DFT results

r²SCAN gives intermetallic ScTiAg₄ (space group P4/mmm) a mean density of states in a window of roughly ±0.2 eV centred on E_F of 0.355 states/eV per atom, a spin polarization near E_F of 8.17 % and a max. atomic spin moment m_s of 0.755 Bohr magnetons.
r²SCAN predicts that intermetallic LaPt₄NiGa₂ (space group R3̄m) has a mean density of states in a window of roughly ±0.2 eV centred on E_F of 0.681 states/eV per atom.
LDA gives ordered Ta₂In₀.₅Ga₀.₅ (space group C2/m) (remark: doubtful: the average over energy may be far from the value at the Fermi level itself, and can even change the other way) a mean density of states in a window of roughly ±0.2 eV centred on E_F of 0.819 states/eV per atom.
MS2 gives InB4NP4 (space group R3m) a mean density of states in a window of roughly ±0.2 eV centred on E_F of 0.130 states/eV per atom.
HSE predicts that Ti2Nb3MoC4 (space group P3m1) (remark: doubtful: the average over energy may be far from the value at the Fermi level itself, and can even change the other way) has a mean density of states in a window of roughly ±0.2 eV centred on E_F of 0.361 states/eV per atom.
HSEsol predicts that CsCl-type LaSb (space group Pm-3m) has a mean density of states in a window of roughly ±0.2 eV centred on E_F of 0.463 states/eV per atom.
r2SCAN+SOC gives HfFe2 (space group Fd-3m) (spins parallel) a mean density of states in a window of roughly ±0.2 eV centred on E_F of 0.487 states/eV per atom, a max. atomic spin moment m_s of 2.227 Bohr magnetons and a highest atom-resolved orbital moment m_L in absolute value of 0.042 Bohr magnetons.
GGA-PBEsol gives hexagonal TaB₂ (ε_biax = +3% in the (101̄0) plane) a mean density of states in a window of roughly ±0.2 eV centred on E_F of 0.355 states/eV per atom, a ⟨v_F⟩ of 8.343 10⁵ m/s, a strain energy per atom of 30.85 meV per atom and an average in-plane stress (σ_xx + σ_yy)/2 (tensile > 0) of 17.31 GPa.
GGA-PBEsol predicts that calcium gold copper arsenide (Ca₂AuCu₄As₃) (space group P4̄m2) ((001) in-plane biaxial strain of +2.4%, no out-of-plane cell relaxation) has a mean density of states in a window of roughly ±0.2 eV centred on E_F of 0.340 states/eV per atom and an average in-plane stress (σ_xx + σ_yy)/2 (tensile > 0) of 3.974 GPa.
r²SCAN gives intermetallic LuCuSn₂ (space group P4/nmm) (remark: doubtful) a mean density of states in a window of roughly ±0.2 eV centred on E_F of 0.349 states/eV per atom.
HSE predicts that intermetallic AgInGa₅ (space group P4/mmm) ((110) in-plane biaxial strain of +2.4%, no out-of-plane cell relaxation) has a mean density of states in a window of roughly ±0.2 eV centred on E_F of 0.254 states/eV per atom and an average in-plane stress (σ_xx + σ_yy)/2 (tensile > 0) of 2.022 GPa.
LDA gives intermetallic Ni₄Co₂AuIn₃ (space group Pm) (ε_biax = +1.5% in the (001) plane) a mean density of states in a window of roughly ±0.2 eV centred on E_F of 1.213 states/eV per atom, a spin polarization near E_F of -53.94 % and a max. atomic spin moment m_s of 1.671 Bohr magnetons.
HSE gives La₄As₂SbBi (space group P2/m) (uniaxial strain ∥ [100]: +2.4%, transverse dimensions constant) a mean density of states in a window of roughly ±0.2 eV centred on E_F of 0.055 states/eV per atom.
HSE predicts that Ni4BSi (space group P4/mmm) has a mean density of states in a window of roughly ±0.2 eV centred on E_F of 0.160 states/eV per atom.
HISS predicts that LaCdGa (space group P63/mmc) has a mean density of states in a window of roughly ±0.2 eV centred on E_F of 0.365 states/eV per atom.
r²SCAN gives intermetallic Fe₂Ni (space group P3̄m1) a mean density of states in a window of roughly ±0.2 eV centred on E_F of 0.896 states/eV per atom, a ⟨v_F⟩ of 3.403 10⁵ m/s, a spin polarization near E_F of -71.65 % and a max. atomic spin moment m_s of 2.736 Bohr magnetons.